formula	symmetry	method	formation energy per atom [eV/atom]
monoclinic Ca₅MgS₆	C2/m	r2SCAN+D3(BJ)-ATM	-2.40
tetragonal Si₄CGe₃	P4̄m2	PET-OMat-S (machine-learned potential)	0.23